Computed values

| Crystal | Space group | Theory | Formation energy per atom [eV/atom] |
|---|---|---|---|
| Sr₄Ru₄O₁₁ | #6 | r²SCAN | -1.95 |
| CaRuO4 | P-1 | r²SCAN | -1.81 |